MoSe2(0001) [P6_3/mmc] grown on AlP(110) [F-43m] by r²SCAN+rVV10 -> interfacial work of separation 0.256 J/m2, minimum atom–atom distance between film and substrate 3.35 Å, interface dipole -0.0368 eV